[DFT-PBE] Cu3Sc [I4/mmm], (100) slab, film 7.9 angstroms in thickness: average DOS within approximately ±0.2 eV of the Fermi level = 0.619 states/eV per atom
[r2SCAN+rVV10] Ti2ZrHf2N5 [Imm2], (010) slab, film 4.4 angstroms in thickness: average DOS within approximately ±0.2 eV of the Fermi level = 0.552 states/eV per atom
[DFT-r2SCAN] SnPt, (10-10)-oriented film, around 7 angstroms thick, outermost tin swapped out for indium: average DOS within approximately ±0.2 eV of the Fermi level = 0.375 states/eV per atom
[rev-vdW-DF2] 1T-TaS2: average DOS within approximately ±0.2 eV of the Fermi level = 0.490 states/eV per atom, mean carrier speed at the Fermi energy = 5.367 10⁵ m/s
[DFT-PBEsol] CuAuPtCo [Pmm2]: average DOS within approximately ±0.2 eV of the Fermi level = 0.922 states/eV per atom, mean carrier speed at the Fermi energy = 2.785 10⁵ m/s, spin polarization near the Fermi level = -70.59 %, maximum spin magnetic moment on a single atom = 1.921 Bohr magnetons
[DFT-r2SCAN] PbGe3 [P3m1], (11-20) surface, 6.3 Å film: average DOS within approximately ±0.2 eV of the Fermi level = 0.413 states/eV per atom
[DFT-PBE] AlTa [R-3m], (11-20) slab, film 5.8 angstroms in thickness: average DOS within approximately ±0.2 eV of the Fermi level = 0.810 states/eV per atom
[DFT-PBEsol] NbTaN [P3m1]: average DOS within approximately ±0.2 eV of the Fermi level = 0.375 states/eV per atom, mean carrier speed at the Fermi energy = 6.503 10⁵ m/s, modulus of rigidity (Hill average) = 128.7 GPa, Hill Young's modulus E_H = 333.0 GPa, stiffness matrix element C11 = 459.9 GPa, stiffness matrix element C12 = 129.1 GPa
[DFT-PBE] PtNiSi [F-43m]: average DOS within approximately ±0.2 eV of the Fermi level = 0.547 states/eV per atom, mean carrier speed at the Fermi energy = 5.405 10⁵ m/s
[DFT-PBEsol] Li2F [P-3m1], (11-20) slab, film 5.8 angstroms in thickness: average DOS within approximately ±0.2 eV of the Fermi level = 0.146 states/eV per atom
[DFT (LDA)] 1T-CrTe2, 2D form, layer count 1: average DOS within approximately ±0.2 eV of the Fermi level = 0.641 states/eV per atom, spin polarization near the Fermi level = 68.29 %, maximum spin magnetic moment on a single atom = 3.140 Bohr magnetons
[DFT-PBE] TiMoCo2Si2 [Pmn21], (100) surface, 3.6 Å film: average DOS within approximately ±0.2 eV of the Fermi level = 1.221 states/eV per atom
[DFT (LDA)] NiGe, (010)-oriented film, thickness: approx. 10 Å: average DOS within approximately ±0.2 eV of the Fermi level = 0.409 states/eV per atom
[r2SCAN+rVV10] Al4Ti [C2/m]: average DOS within approximately ±0.2 eV of the Fermi level = 0.441 states/eV per atom
[DFT-PBEsol] HfBiZn [P4/mmm]: average DOS within approximately ±0.2 eV of the Fermi level = 0.652 states/eV per atom
[DFT-PBEsol] TiWO4 [Cmmm], (100) slab, film 13.3 angstroms in thickness: average DOS within approximately ±0.2 eV of the Fermi level = 0.492 states/eV per atom
[DFT-PBEsol] body-centered cubic Ta: average DOS within approximately ±0.2 eV of the Fermi level = 1.356 states/eV per atom, mean carrier speed at the Fermi energy = 5.880 10⁵ m/s
[DFT-PBE] Sn2Ni3Sb2 [C2/m]: average DOS within approximately ±0.2 eV of the Fermi level = 0.437 states/eV per atom
[DFT-PBE] Al4CuRu [P21/m], (100) slab, film 12.4 angstroms in thickness: average DOS within approximately ±0.2 eV of the Fermi level = 0.465 states/eV per atom
[DFT-PBE] γ-CuTi: average DOS within approximately ±0.2 eV of the Fermi level = 0.596 states/eV per atom, mean carrier speed at the Fermi energy = 3.818 10⁵ m/s
[PBE+D3] AlBa2Sb [Amm2], (010) slab, film 10.5 angstroms in thickness: average DOS within approximately ±0.2 eV of the Fermi level = 0.927 states/eV per atom
[RPBE] rocksalt NbC: average DOS within approximately ±0.2 eV of the Fermi level = 0.360 states/eV per atom, mean carrier speed at the Fermi energy = 8.220 10⁵ m/s
[DFT-PBE] PtLaGe [I41md]: average DOS within approximately ±0.2 eV of the Fermi level = 0.628 states/eV per atom
[DFT-PBEsol] Si2CGe [Pmn21], (100) slab, film 11.7 angstroms in thickness: average DOS within approximately ±0.2 eV of the Fermi level = 0.098 states/eV per atom
[DFT-PBE] PdTiSi2 [Pmn21], (100) slab, film 3.9 angstroms in thickness: average DOS within approximately ±0.2 eV of the Fermi level = 0.808 states/eV per atom
[DFT-r2SCAN] Pt2Mo-type Ni2V [Immm], (001) slab, film 3.8 angstroms in thickness: average DOS within approximately ±0.2 eV of the Fermi level = 1.860 states/eV per atom
[AM05] ZnNi, (110)-oriented film, thickness: approx. 12 Å (remark: doubtful): average DOS within approximately ±0.2 eV of the Fermi level = 0.412 states/eV per atom
[DFT-PBE] rutile WO2 [P42/mnm], (001) slab, film 6.8 angstroms in thickness (remark: doubtful): average DOS within approximately ±0.2 eV of the Fermi level = 0.151 states/eV per atom
[RPBE] rocksalt CrN [Fm-3m], (110) slab, film 4.3 angstroms in thickness (remark: not the ground state): average DOS within approximately ±0.2 eV of the Fermi level = 0.686 states/eV per atom, spin polarization near the Fermi level = 53.93 %, maximum spin magnetic moment on a single atom = 2.518 Bohr magnetons
[DFT-PBE] MoCo, (101) film, about 8 Å thick ({111} on the underlying cubic axes), with Rh for the outermost Co: average DOS within approximately ±0.2 eV of the Fermi level = 1.196 states/eV per atom
[DFT (LDA)] bct In, (100) slab, film 15.4 angstroms in thickness (remark: doubtful): average DOS within approximately ±0.2 eV of the Fermi level = 0.382 states/eV per atom
[WC] Ni2HfSi2 [I4/mmm], (100) slab, film 5.6 angstroms in thickness: average DOS within approximately ±0.2 eV of the Fermi level = 0.742 states/eV per atom